DFT results

According to r²SCAN, Zn3RuCa2 (space group #166) has an elastic constant (C11) of 113 GPa, an elastic constant (C12) of 42.7 GPa, an elastic constant (C13) of 62.9 GPa, an elastic constant (C33) of 137 GPa, an elastic constant (C44) of 36.5 GPa and an elastic constant (C14) of 12.9 GPa. At the r²SCAN level, SrPt2Zn (space group R-3m) shows an elastic constant (C11) of 201 GPa, an elastic constant (C12) of 78.8 GPa, an elastic constant (C13) of 78.3 GPa, an elastic constant (C33) of 197 GPa, an elastic constant (C44) of 38.6 GPa and an elastic constant (C14) of 3.4 GPa. At the r2SCAN+rVV10 level, BiSnInLa (space group #47) shows an elastic constant (C44) of 31.2 GPa, an elastic constant (C55) of 35.5 GPa and an elastic constant (C66) of 37.0 GPa. At the r²SCAN level, Mg3Sr2H10 (space group #12) shows an elastic constant (C44) of 36.6 GPa, an elastic constant (C55) of 29.0 GPa, an elastic constant (C66) of 31.8 GPa, an elastic constant (C15) of -6.5 GPa, an elastic constant (C25) of 1.6 GPa and an elastic constant (C35) of 4.4 GPa.